First-principles data

| Compound | Space group | System | Theory | Remark | Result |
|---|---|---|---|---|---|
| Na5VO5 | Pbcm | (100) surface, ending in half a plane of Na2O2 over 2 O | r2SCAN | - | surface energy γ 0.6 J/m2 |
| anticotunnite Li2O | - | Na incorporated on the Li sublattice (Na(Li)), 4c (0.01, 0.25, 0.16) | r²SCAN with HSE06 band edges | - | ZPL position for electron capture by a center of charge +1 6.61 eV; relaxation energy for electron capture in charge state +1 1.40 eV; average vibrational quantum for electron capture by a centre of charge +1 70 meV; S (Huang–Rhys, lower bound) for e⁻ capture at q = +1 20.1; classical activation energy for non-radiative electron capture by a centre of charge +1 4.83 eV; free-to-bound emission peak (radiative electron capture, initial q = +1) 5.21 eV |
| Cu2InAlTe4 | I-42m | Te vacancy | DD-RSH-CAM | further charges may be stable | trap level Et − Ev (0/2+) 0.11 eV; trap depth Ec − Et (0/2+) 1.36 eV; trap level Et − Ev (2−/0) 1.28 eV; trap depth Ec − Et (2−/0) 0.20 eV |
| beta-Si3N4 | P63/m, hexagonal | C–H complex (C(Si)–H(i)) | r2SCAN | - | trap level Et − Ev (−/+) 2.22 eV; trap level Et − Ev (3−/−) 3.92 eV |
| TbAuIn | P-62m, hexagonal | (11-21) slab, top layer AuIn, then Tb and, on the other side, top layer 2 Au, then 2 Tb | r2SCAN | - | average surface energy of the two slab faces 1.10 J/m2; mean direction-averaged surface stress (tensile positive) 1.3 N/m |
| Y2MoO3(SeO3)3 | P-1, triclinic | O interstitial (O(i)) | r²SCAN with HSE06 band edges | further charges may be stable | number of unpaired spins in charge state +1 1; number of unpaired spins in charge state -2 0.00 |
| HoMgIn | P-62m, hexagonal | (10-10) slab, top layer Mg, then In | r2SCAN | - | E_vac − EF 4.0 eV |
| monoclinic HfO2 | - | S–W complex (S(O)–W(Hf)) | HSE06 | some electrons of S_O–W_Hf(-4) may be the host's own; some electrons of W_Hf(-3) may be the host's own; a level of S_O–W_Hf may be missing | binding energy for (S(O)–W(Hf))⁴⁻ formed from S(O)⁻ + W(Hf)³⁻ (isolated defects minus complex) 1.47 eV |
| hexagonal Pd2Ge | P-62m, hexagonal | Ga as a dilute alloying solute | r2SCAN | it replaces Ge; with a chemical potential of -1.15 eV for the replaced atom | enthalpy of solution from the pure element -1.48 eV |
| C6H12N2O6P2Zn2 | P21/c, monoclinic | (011) slab, top layer a half-occupied layer of C, then ONH3, from the bulk band edges | r²SCAN+rVV10 | - | electron affinity (EA) -0.1 eV |
| C12H16AgBF4N4O2 | P-4 | (111) surface, ending in half a plane of H over 2 H, half a plane of C, CN (out of CH2N), H, C (out of CN) and H, from the bulk band edges | r²SCAN+rVV10 | - | electron affinity (EA) 1.5 eV |
| ordered In0.75Al0.25N | Cm, monoclinic | (001) slab, top layer a half-occupied layer of In, then In and N, from the bulk band edges | r2SCAN | - | electron affinity (EA) 4.2 eV |
| NaCl-type CsH | - | (111) slab, top layer a half-occupied layer of H, then Cs | r²SCAN+rVV10 | - | occupied surface-state energy relative to the VBM 0.45 eV; direction-averaged surface stress (tensile positive) -0.3 N/m |
| ordered Mg0.25Zn0.75 | R-3m, rhombohedral | (10-11) slab, top layer a half-occupied layer of Mg, then Zn | r2SCAN | - | out-of-plane displacement of outer magnesium atoms (positive away from the slab centre) -0.32 Å |
| V3Au2 | I4/mmm, tetragonal | Cu as a dilute alloying solute | r2SCAN | it replaces Au | heat of solution ΔH_sol at the solubility limit 0.22 eV; misfit volume ΔV -5.5 Å³ per solute atom |
| L11 PtAg | - | (01-12) slab, top layer PtAg, then PtAg | r2SCAN | - | out-of-plane displacement of outer silver atoms (positive away from the slab centre) 0.24 Å; out-of-plane displacement of outer platinum atoms (positive away from the slab centre) -0.13 Å |